First-principles data

cobalt ruthenium tungsten telluride (CoRuWTe$_6$) in P6$_3$mc, #186 was studied in r²SCAN+rVV10, where its calculated band gap equals 0.00 eV.
tantalum chromium aluminum carbide (TaCr$_2$AlC$_2$) in P6$_3$/mmc, #194 (double counting: fixed, bands: r2scan, kelvin: 600) was studied in r²SCAN+DMFT at 600 K with a fixed double counting, paramagnetic, where its paramagnet's gap by DMFT equals 0.0 eV, its paramagnet's largest lasting local moment along one axis by DMFT equals 0.58 μB and its largest instantaneous local moment along one axis by DMFT equals 2.02 μB.
SrMoSiO$_6$ in P2, #3 was studied in r2SCAN, where its volume equals 15.2 Å³ per atom.
Within r2SCAN, LuCo in Pm-3m is found to have a calculated band gap of 0.00 eV.
As measured, RbF (Fm-3m) has a formation enthalpy of -557.7 kJ/mol (298 K). rubidium fluoride in Cmcm, #63 was studied in r2SCAN, where its energy of formation equals -2.82 eV per atom.
Within r2SCAN, Ba$_2$SnGeO$_6$ in Fm-3m, #225 is found to have a net moment of 0.00 μB per atom.
MnTi$_3$Se$_6$S$_2$ in C2/m, #12 was studied in r²SCAN+rVV10, where its net moment equals 0.00 μB per atom.
A (101) slab of iron gallium germanide (FeGa$_2$Ge) in P4$_2$nm, #102 (non-spin-polarized) was studied in r2SCAN (remark: may be polar), where its surface energy equals 1.02 J/m².
Within r2SCAN, aluminum germanide (Al$_6$Ge) in C222, #21 is found to have an energy of formation of 0.03 eV per atom.
Within r²SCAN+U, potassium chromium osmium oxide (KCr$_2$OsO$_6$) in P6$_3$22, #182 (remark: the magnetic order is undecided) is found to have a net moment of 0.00 μB per atom.
Within r²SCAN+rVV10, MnFeSe$_2$I in C2/m, #12 is found to have a calculated band gap of 0.60 eV.
Within r2SCAN, Nb3N4 in Pnnm is found to have a net moment of 0.00 μB per atom.
Within LDA against the same mixture relaxed again, FeCoAu$_2$ intermetallic in P4/mmm, #123 (compare: mixture) is found to have an energy in LDA above the mixture of its competing phases of 223 meV per atom.
Zn$_3$Sb$_2$As$_4$ in I4$_1$22, #98 was studied in r²SCAN+rVV10, where its volume equals 23.2 Å³ per atom.
Within r2SCAN, Ti$_2$W$_{13}$Mn intermetallic in R-3m, #166 is found to have a net moment of 0.07 μB per atom.
Within HSE06, HgCdGeSiP4 in I-4 is found to have a calculated band gap of 1.73 eV.